First-principles data

Mg3ZrS4 [P63/mmc] | a fit to the RPA's screening (on r²SCAN's bands) | range-separation parameter of the model dielectric function 1.28 Å⁻¹
Mg2Zn16P6Se9 [F222] | a fit to the RPA's screening (on r²SCAN's bands) | range-separation parameter of the model dielectric function 1.22 Å⁻¹
Mg2Hg8SeS9 [P1] | a fit to the RPA's screening (on r²SCAN's bands) | range-separation parameter of the model dielectric function 1.26 Å⁻¹
LiBiS2 [C2/c] | a fit to the RPA's screening (on r²SCAN's bands) | range-separation parameter of the model dielectric function 1.20 Å⁻¹
Ca5Bi2I4 [P2/m] | a fit to the RPA's screening (on r²SCAN's bands) | range-separation parameter of the model dielectric function 1.13 Å⁻¹
Pb5Hf4ZrO15 [R3m] | a fit to the RPA's screening (on r²SCAN's bands) | range-separation parameter of the model dielectric function 1.36 Å⁻¹
Ag3ZnO4 [R-3m] | a fit to the RPA's screening (on r²SCAN's bands) | range-separation parameter of the model dielectric function 1.18 Å⁻¹
Sr3As4 [Fdd2] | a fit to the RPA's screening (on r²SCAN's bands) | range-separation parameter of the model dielectric function 1.18 Å⁻¹